{"compound": "TiN (titanium nitride)", "space_group": "Fm-3m, no. 225", "system": "freestanding NW (wire axis ∥ [100], D = 1.6 nm), 90 atoms per unit cell, composition Ti45N45, T = 300 K, transport along the wire axis", "method": "PBEsol on rescaled r2SCAN geometries", "remark": "not checked against measurements", "ballistic Landauer conductance [G₀]": 26.8, "Sharvin conductance per unit area [×10¹⁵ S/m²]": 1.04, "area-normalized ballistic conductance relative to bulk": 0.920, "bulk-normalized conductivity (CRTA, same τ as bulk)": 0.654}
{"compound": "OsSi (osmium monosilicide)", "space_group": "Pm-3m, no. 221", "system": "freestanding NW (wire axis ∥ [111], D = 0.56 nm), 10 atoms per unit cell, composition Os5Si5, T = 300 K, transport along the wire axis", "method": "PBEsol on rescaled r2SCAN geometries", "remark": "not checked against measurements; partly reconstructed from the ideal cut; its moments gain little, and may vanish with more k-points", "ballistic Landauer conductance [G₀]": 2.59, "Sharvin conductance per unit area [×10¹⁵ S/m²]": 0.806, "area-normalized ballistic conductance relative to bulk": 1.66, "bulk-normalized conductivity (CRTA, same τ as bulk)": 0.353, "majority-spin fraction of the ballistic conductance [%]": 43}
{"compound": "NbSi2 (niobium disilicide)", "space_group": "P6222, no. 180", "system": "freestanding NW (wire axis ∥ [0001], D = 0.87 nm), 27 atoms per unit cell, composition Nb9Si18, T = 300 K, transport along the wire axis", "method": "r2SCAN", "remark": "not checked against measurements; partly reconstructed from the ideal cut; magnetic here, unlike the bulk, perhaps spuriously; functionals differ widely on its moments; another spin state competes; another spin state is nearly tied, and may conduct very differently; very sensitive to the Fermi level", "ballistic conductance at -0.2 eV relative to the Fermi level [G₀]": 1.52, "ballistic conductance at -0.1 eV relative to the Fermi level [G₀]": 1.09, "ballistic conductance at +0.1 eV relative to the Fermi level [G₀]": 1.69, "ballistic conductance at +0.2 eV relative to the Fermi level [G₀]": 1.87}
{"compound": "NiAl (nickel monoaluminide)", "space_group": "Pm-3m, no. 221", "system": "freestanding NW (wire axis ∥ [100], D = 2.33 nm), 104 atoms per unit cell, composition Al52Ni52, T = 300 K, transport along the wire axis", "method": "PBEsol on rescaled r2SCAN geometries", "remark": "not checked against measurements", "ballistic conductance at -0.2 eV relative to the Fermi level [G₀]": 44.8, "ballistic conductance at -0.1 eV relative to the Fermi level [G₀]": 43.8, "ballistic conductance at +0.1 eV relative to the Fermi level [G₀]": 41.1, "ballistic conductance at +0.2 eV relative to the Fermi level [G₀]": 42.1}
{"compound": "AlCu3", "space_group": "Pmmn, no. 59", "system": "freestanding NW (wire axis ∥ [001], D = 0.74 nm), 16-atom periodic unit of composition Al4Cu12, a shorter than b, T = 300 K, axial transport", "method": "r2SCAN", "remark": "not checked against measurements", "ballistic conductance at -0.2 eV relative to the Fermi level [G₀]": 4.32, "ballistic conductance at -0.1 eV relative to the Fermi level [G₀]": 4.91, "ballistic conductance at +0.1 eV relative to the Fermi level [G₀]": 5.80, "ballistic conductance at +0.2 eV relative to the Fermi level [G₀]": 6.27}
{"compound": "Ru2Al3", "space_group": "I4/mmm", "system": "free-standing 1.34 nm diameter [100] nanowire, 32 atoms per repeat, as Al19Ru13, 300 K, current along the wire", "method": "PBEsol on rescaled r2SCAN geometries", "remark": "not checked against measurements; its moments gain little, and may vanish with more k-points", "ballistic Landauer conductance [G₀]": 11.7, "Sharvin conductance per unit area [×10¹⁵ S/m²]": 0.646, "area-normalized ballistic conductance relative to bulk": 1.31, "bulk-normalized conductivity (CRTA, same τ as bulk)": 0.989, "majority-spin fraction of the ballistic conductance [%]": 51}
{"compound": "Al3Pd2", "space_group": "P-3m1, no. 164", "system": "freestanding NW (wire axis ∥ [2-1-10], D = 0.58 nm), 7 atoms per unit cell, composition Al4Pd3, T = 300 K, transport along the wire axis", "method": "PBEsol on rescaled r2SCAN geometries", "remark": "not checked against measurements", "ballistic Landauer conductance [G₀]": 4.13, "Sharvin conductance per unit area [×10¹⁵ S/m²]": 1.22, "area-normalized ballistic conductance relative to bulk": 2.18, "bulk-normalized conductivity (CRTA, same τ as bulk)": 1.58}
{"compound": "RhSi", "space_group": "Pnma", "system": "free-standing 0.61 nm diameter [100] nanowire, 12 atoms per repeat, as Rh6Si6, 300 K, current along the wire", "method": "r2SCAN", "remark": "not checked against measurements; magnetic here, unlike the bulk, perhaps spuriously; functionals differ widely on its moments; another spin state competes", "ballistic Landauer conductance [G₀]": 2.09, "Sharvin conductance per unit area [×10¹⁵ S/m²]": 0.547, "area-normalized ballistic conductance relative to bulk": 4.68, "bulk-normalized conductivity (CRTA, same τ as bulk)": 10.5, "majority-spin fraction of the ballistic conductance [%]": 49}
{"compound": "Re (rhenium)", "space_group": "P63/mmc, no. 194", "system": "freestanding NW (wire axis ∥ [0001], D = 1.25 nm), 37 atoms per unit cell, T = 300 K, transport along the wire axis", "method": "PBEsol on rescaled r2SCAN geometries", "remark": "not checked against measurements", "ballistic conductance at -0.2 eV relative to the Fermi level [G₀]": 13.3, "ballistic conductance at -0.1 eV relative to the Fermi level [G₀]": 14.4, "ballistic conductance at +0.1 eV relative to the Fermi level [G₀]": 9.91, "ballistic conductance at +0.2 eV relative to the Fermi level [G₀]": 11.3}
{"compound": "AlOs", "space_group": "Pm-3m, no. 221", "system": "freestanding NW (wire axis ∥ [111], D = 0.81 nm), 20 atoms per unit cell, composition Al10Os10, T = 300 K, transport along the wire axis", "method": "RPBE on rescaled r2SCAN geometries", "remark": "not checked against measurements; partly reconstructed from the ideal cut; functionals differ widely on its moments", "ballistic Landauer conductance [G₀]": 4.23, "Sharvin conductance per unit area [×10¹⁵ S/m²]": 0.617, "area-normalized ballistic conductance relative to bulk": 0.456, "bulk-normalized conductivity (CRTA, same τ as bulk)": 0.209, "majority-spin fraction of the ballistic conductance [%]": 48}
{"compound": "Al3Sc (scandium trialuminide)", "space_group": "Pm-3m, no. 221", "system": "freestanding NW (wire axis ∥ [111], D = 2.15 nm), 151 atoms per unit cell, composition Al113Sc38, T = 300 K, transport along the wire axis", "method": "PBEsol on rescaled r2SCAN geometries", "remark": "not checked against measurements; the k-mesh may miscount a channel", "ballistic Landauer conductance [G₀]": 8.56, "Sharvin conductance per unit area [×10¹⁵ S/m²]": 0.183, "area-normalized ballistic conductance relative to bulk": 0.334, "bulk-normalized conductivity (CRTA, same τ as bulk)": 0.0796}
{"compound": "TaN (tantalum nitride)", "space_group": "Fm-3m, no. 225", "system": "freestanding NW (wire axis ∥ [111], D = 0.65 nm), 24 atoms per unit cell, composition Ta12N12, T = 300 K, transport along the wire axis", "method": "PBEsol + non-self-consistent spin-orbit coupling on rescaled r2SCAN geometries", "remark": "not checked against measurements; partly reconstructed from the ideal cut; functionals differ widely on its moments", "ballistic conductance at -0.2 eV relative to the Fermi level [G₀]": 0.784, "ballistic conductance at -0.1 eV relative to the Fermi level [G₀]": 0.548, "ballistic conductance at +0.1 eV relative to the Fermi level [G₀]": 0.561, "ballistic conductance at +0.2 eV relative to the Fermi level [G₀]": 0.962}
{"compound": "TiSi2 (titanium disilicide)", "space_group": "Cmcm, no. 63", "system": "freestanding NW (wire axis ∥ [001], D = 1.23 nm), 30 atoms per unit cell, composition Ti10Si20, T = 300 K, transport along the wire axis", "method": "PBEsol on rescaled r2SCAN geometries", "remark": "not checked against measurements", "ballistic conductance at -0.2 eV relative to the Fermi level [G₀]": 4.68, "ballistic conductance at -0.1 eV relative to the Fermi level [G₀]": 4.39, "ballistic conductance at +0.1 eV relative to the Fermi level [G₀]": 6.72, "ballistic conductance at +0.2 eV relative to the Fermi level [G₀]": 6.72}
{"compound": "Al3Hf", "space_group": "I4/mmm, no. 139", "system": "freestanding NW (wire axis ∥ [100], D = 0.81 nm), D0_22, 12-atom repeat unit (Al9Hf3), T = 300 K, axial transport", "method": "r2SCAN", "remark": "not checked against measurements; magnetic here, unlike the bulk, perhaps spuriously; functionals differ widely on its moments; another spin state competes", "ballistic conductance at -0.2 eV relative to the Fermi level [G₀]": 3.82, "ballistic conductance at -0.1 eV relative to the Fermi level [G₀]": 4.34, "ballistic conductance at +0.1 eV relative to the Fermi level [G₀]": 3.30, "ballistic conductance at +0.2 eV relative to the Fermi level [G₀]": 3.18}
{"compound": "Al3Os2", "space_group": "I4/mmm, no. 139", "system": "freestanding NW (wire axis ∥ [110], D = 0.99 nm), 25 atoms per unit cell, composition Al15Os10, T = 300 K, transport along the wire axis", "method": "PBEsol + non-self-consistent spin-orbit coupling on rescaled r2SCAN geometries", "remark": "not checked against measurements; partly reconstructed from the ideal cut; functionals differ widely on its moments", "ballistic conductance at -0.2 eV relative to the Fermi level [G₀]": 4.06, "ballistic conductance at -0.1 eV relative to the Fermi level [G₀]": 4.33, "ballistic conductance at +0.1 eV relative to the Fermi level [G₀]": 3.79, "ballistic conductance at +0.2 eV relative to the Fermi level [G₀]": 4.08}
{"compound": "Al3Ni2", "space_group": "P-3m1, no. 164", "system": "freestanding NW (wire axis ∥ [2-1-10], D = 1.15 nm), 31 atoms per unit cell, composition Al19Ni12, T = 300 K, transport along the wire axis", "method": "r2SCAN", "remark": "not checked against measurements", "ballistic Landauer conductance [G₀]": 5.65, "Sharvin conductance per unit area [×10¹⁵ S/m²]": 0.419, "area-normalized ballistic conductance relative to bulk": 0.736, "bulk-normalized conductivity (CRTA, same τ as bulk)": 0.498}
{"compound": "CoSi", "space_group": "P213", "system": "free-standing 1.35 nm diameter [110] nanowire, 84 atoms per repeat, as Co42Si42, 300 K, current along the wire", "method": "r2SCAN", "remark": "not checked against measurements; magnetic here, unlike the bulk, perhaps spuriously; very sensitive to the Fermi level", "ballistic conductance at -0.2 eV relative to the Fermi level [G₀]": 2.12, "ballistic conductance at -0.1 eV relative to the Fermi level [G₀]": 1.62, "ballistic conductance at +0.1 eV relative to the Fermi level [G₀]": 1.81, "ballistic conductance at +0.2 eV relative to the Fermi level [G₀]": 2.58}
{"compound": "Pt2Al3", "space_group": "P-3m1", "system": "free-standing 0.44 nm diameter [10-10] nanowire, 7 atoms per repeat, as Al4Pt3, 300 K, current along the wire", "method": "PBEsol on rescaled r2SCAN geometries", "remark": "not checked against measurements; partly reconstructed from the ideal cut; gapped, so only thermal carriers conduct and the value is very unsure", "ballistic Landauer conductance [G₀]": 0.282, "Sharvin conductance per unit area [×10¹⁵ S/m²]": 0.143, "area-normalized ballistic conductance relative to bulk": 0.295, "bulk-normalized conductivity (CRTA, same τ as bulk)": 0.134}
{"compound": "Ta2Si (ditantalum silicide)", "space_group": "I4/mcm, no. 140", "system": "freestanding NW (wire axis ∥ [110], D = 0.48 nm), 10 atoms per unit cell, composition Ta6Si4, T = 300 K, transport along the wire axis", "method": "r2SCAN", "remark": "not checked against measurements; magnetic here, unlike the bulk, perhaps spuriously; another spin state competes", "ballistic conductance at -0.2 eV relative to the Fermi level [G₀]": 2.02, "ballistic conductance at -0.1 eV relative to the Fermi level [G₀]": 1.74, "ballistic conductance at +0.1 eV relative to the Fermi level [G₀]": 1.74, "ballistic conductance at +0.2 eV relative to the Fermi level [G₀]": 1.95}
{"compound": "PdSi (palladium monosilicide)", "space_group": "Pnma, no. 62", "system": "freestanding NW (wire axis ∥ [001], D = 0.43 nm), 6 atoms per unit cell, composition Pd3Si3, T = 300 K, transport along the wire axis", "method": "PBEsol on rescaled r2SCAN geometries", "remark": "not checked against measurements; partly reconstructed from the ideal cut", "ballistic conductance at -0.2 eV relative to the Fermi level [G₀]": 0.0251, "ballistic conductance at -0.1 eV relative to the Fermi level [G₀]": 0.0005, "ballistic conductance at +0.1 eV relative to the Fermi level [G₀]": 0.0008, "ballistic conductance at +0.2 eV relative to the Fermi level [G₀]": 0.0379}
{"compound": "TiSi (titanium monosilicide)", "space_group": "Pnma, no. 62", "system": "freestanding NW (wire axis ∥ [001], D = 1.06 nm), 30 atoms per unit cell, composition Ti15Si15, T = 300 K, transport along the wire axis", "method": "RPBE on rescaled r2SCAN geometries", "remark": "not checked against measurements", "ballistic conductance at -0.2 eV relative to the Fermi level [G₀]": 2.88, "ballistic conductance at -0.1 eV relative to the Fermi level [G₀]": 3.94, "ballistic conductance at +0.1 eV relative to the Fermi level [G₀]": 2.75, "ballistic conductance at +0.2 eV relative to the Fermi level [G₀]": 2.76}
{"compound": "HfSi2 (hafnium disilicide)", "space_group": "Cmcm, no. 63", "system": "freestanding NW (wire axis ∥ [100], D = 1.3 nm), 30 atoms per unit cell, composition Hf10Si20, T = 300 K, transport along the wire axis", "method": "PBEsol on rescaled r2SCAN geometries", "remark": "not checked against measurements; partly reconstructed from the ideal cut", "ballistic conductance at -0.2 eV relative to the Fermi level [G₀]": 3.55, "ballistic conductance at -0.1 eV relative to the Fermi level [G₀]": 2.45, "ballistic conductance at +0.1 eV relative to the Fermi level [G₀]": 5.70, "ballistic conductance at +0.2 eV relative to the Fermi level [G₀]": 5.88}
{"compound": "Ti (titanium)", "space_group": "P63/mmc, no. 194", "system": "freestanding NW (wire axis ∥ [10-10], D = 0.59 nm), 8 atoms per unit cell, T = 300 K, transport along the wire axis", "method": "r2SCAN", "remark": "not checked against measurements; partly reconstructed from the ideal cut; magnetic here, unlike the bulk, perhaps spuriously; a lower magnetic state may have been missed", "ballistic conductance at -0.2 eV relative to the Fermi level [G₀]": 0.751, "ballistic conductance at -0.1 eV relative to the Fermi level [G₀]": 0.988, "ballistic conductance at +0.1 eV relative to the Fermi level [G₀]": 0.872, "ballistic conductance at +0.2 eV relative to the Fermi level [G₀]": 0.651}
{"compound": "Al3Cu2", "space_group": "P-3m1, no. 164", "system": "freestanding NW (wire axis ∥ [2-1-10], D = 1.06 nm), 25 atoms per unit cell, composition Al15Cu10, T = 300 K, transport along the wire axis", "method": "RPBE on rescaled r2SCAN geometries", "remark": "not checked against measurements; run without spin, though it may be magnetic", "ballistic Landauer conductance [G₀]": 7.10, "Sharvin conductance per unit area [×10¹⁵ S/m²]": 0.598, "area-normalized ballistic conductance relative to bulk": 0.983, "bulk-normalized conductivity (CRTA, same τ as bulk)": 0.826}